Simulation summary

| Crystal | Symmetry | System | Method | Remark | Result |
|---|---|---|---|---|---|
| indium phosphide | F-43m | biaxial tension, εxx = εyy, σzz = 0, z ⊥ (110) | DFT (r2SCAN) | - | E_strain at 0.8% biaxial strain 1.4 meV per atom; E_strain at 2% biaxial strain 8.6 meV per atom; E_strain at 4% biaxial strain 33.5 meV per atom; E_strain at 6% biaxial strain 73.0 meV per atom; E_strain at 8% biaxial strain 125.4 meV per atom; E_strain at 10% biaxial strain 188.5 meV per atom |
| hcp ruthenium | - | vacancy-Zr pair (v_Ru–Zr_Ru), at the global minimum of its migration energy profile | RPBE | a rival form or path lies close; the same calculation in PBEsol missed its lab check | lowest eigenvalue of the elastic dipole tensor (positive for lattice expansion) 1.0 eV; median of the three elastic dipole tensor eigenvalues (positive when the crystal tends to expand) 3.6 eV; largest eigenvalue of the defect force-dipole tensor (positive when the defect expands the lattice) 10.5 eV |
| amorphous In-Zn mixed oxide with a molar In-to-Zn ratio of 1:1 | - | In atom (bonded to 5 O; 3.75 Å from the defect) at interstitial H (charge +1; as a hydroxyl; nearest metals Zn at 2.4 Å, Zn at 2.6 Å, In at 2.6 Å, In at 2.8 Å and In at 3.0 Å) | DFT (r2SCAN) | not checked against measurements; a learned potential made the glass; without the cell's charged background, about 0.2 eV higher per unit of positive charge; with the core hole its sign may differ | In 1s binding energy shift in the initial-state approximation, relative to the In mean in the pristine film 0.44 eV; initial-state In 1s core-level shift (CLS) from the same atom's binding energy in the pristine structure 0.14 eV |
| reaction Ir(acac)3* + O* → Ir(acac)2* + CH3C(O)2CHC(CH3)O* on Ir(211) | - | acac: acetylacetonate | harmonic transition-state theory on r2SCAN+rVV10//rev-vdW-DF2 | the same calculation in rev-vdW-DF2 missed its lab check on barriers; the path may rise further; only an estimate, as no saddle converged; further bonds break past the saddle | log10(kf/s⁻¹) at 200 °C, per site at unit coverages -12.1; log10(kf/s⁻¹) at 300 °C, per site at unit coverages -7.8; log10(kf/s⁻¹) at 400 °C, per site at unit coverages -4.8; log10 of the reverse rate coefficient in s⁻¹ per surface site at 300 °C, for unit coverages of the reacting species -29.4 |
| gas-phase ion-pair formation e⁻ + SbH2Et → SbH2⁻ + C2H5⁺ + e⁻ | - | - | B2GP-PLYP-D3(BJ)//ωB97X-D3(BJ) | not checked against measurements | thermodynamic threshold energy at 0 K 9.06 eV |
| vacancy-compensated Tb-doped Pca2₁ ZrO2, Tb on 6.25% of cation sites and vacancies on 1.56% of O sites | - | stress-free, one Zr30Tb2O63 SQS, monodomain, 1 = long axis, 3 = polarization direction with fluorite as the nonpolar reference | DFT (r2SCAN) | not checked against measurements | elastic constant C44 75 GPa; elastic constant C55 72 GPa; elastic constant C66 106 GPa |
| transition state of the gas-phase ligand metathesis of GeCl4 with Al(C2H5)3 yielding GeCl3CH2CH3 and Al(C2H5)2Cl | - | singlet pathway | ωB97X-D3(BJ) | - | Al···Cl separation in the nascent bond 2.37 Å; Mayer bond order of the incipient Al···Cl bond 0.49 |
| single Pt atom on unsupported monolayer hexagonal BN with one B vacancy at 2% equibiaxial tensile strain | - | adatom at its adsorption site, supercell with 71 sheet atoms | HSE06+rVV10 on r2SCAN+rVV10 geometries | - | HOMO energy referenced to vacuum at the atom-bearing face -5.02 eV; LUMO energy relative to the vacuum level on the atom's side -3.47 eV |
| gas-phase reaction CH3C(CH2)NCH2 → CH2CNCH2 + CH3 | - | - | a collision-limit estimate on ωB97M-V//PBE0-D3(BJ) with Lindemann falloff | not checked against measurements | log10(k_max / s⁻¹) at 300 °C in 100 Pa N2, with k_max an upper bound on the rate constant -14.3 |
| amorphous W2N with one W atom replaced by Ti | - | average over sites | RPBE on r2SCAN geometries | not checked against measurements; a learned potential made the glass | substitution energy relative to bulk Ti and bulk W -1.02 eV |
| fluorite-type cobalt disilicide | - | - | TASK | not checked against measurements | SF, summed over both spins 32.7 Å⁻²; average carrier speed at the Fermi level 8.63 ×10⁵ m/s; g(EF), electronic density of states per atom at the Fermi level 0.303 states/(eV atom) |
| IGZO | P2/m | Mn at the Ga position (Mn_Ga), Ga and Zn ordered in rows, charge +1, spin 3/2, about Cs symmetry, nucleus: Ga with 5 O at 1.86 to 2.17 Å, 3.36 Å from the atom with the most spin, mean of 2 alike | DD-PBE0 on HSE06 geometries | the isotropic part lacks core polarization | ⁶⁹Ga isotropic hyperfine coupling 21.8 MHz; ⁶⁹Ga anisotropic hyperfine parameter b (A∥ = a + 2b) 1.34 MHz |
| organosilicate glass (SiCOH) with CH3/Si = 1/3 (Si30C10O55H30 model) | - | reaction Si-O + HCl → Si-Cl + H-O of one molecule with one Si-O bond, single site chosen for low product energy, bond length: 1.63 Å, attacked Si coordination: 3 O + 1 C, leaving O coordination: 2 Si, bond angle at that O: 151° | r2SCAN on r2SCAN+rVV10 geometries | not checked against measurements; the glass is a bond-switching model | energy of the pre-reaction complex relative to the gas-phase molecule and the bare glass 0.14 eV |
| As replacing Si at the Σ5 (210) symmetric tilt boundary about [001] in fluorite-structured NiSi2 | - | Si-site substitution at the site of greatest compression, GB area per solute 1.30 nm² | DFT (r2SCAN) | not checked against measurements | E_seg vs. substitutional solute in bulk NiSi2 (E_seg < 0: segregation favored) 0.12 eV |
| In-Ga-Zn oxide (amorphous, 2:3:1 metal atomic ratio) | - | nearest metal to an H on metal at an O vacancy holding one H (charge +1) | HSE06 ΔSCF on r2SCAN geometries | not checked against measurements; a learned potential made the glass; some sites include a lasting rearrangement of the glass | 1σ spread of the Ga 2p core-level binding-energy shift over 6 sites where that atom is Ga 0.17 eV |
| monoclinic hafnium oxide | P21/c | In at the Hf position (In_Hf), total spin moment of 1 μB in the 0 charge state and 0 μB in the -1 charge state | HISS | the same atoms are lower as another defect; such values missed their lab check | effective harmonic phonon energy of the q = 0 potential energy curve in the 0/-1 configuration coordinate diagram 28 meV; energy released on relaxing charge state -1 from the equilibrium geometry of charge state 0 to its own 1.58 eV; Huang–Rhys factor in charge state -1, starting from the geometry of charge state 0 45; effective harmonic phonon energy of the q = -1 potential energy curve in the 0/-1 configuration coordinate diagram 31 meV; spectral width of the emission at T = 0 K (e⁻ capture, initial q = 0) 0.60 eV |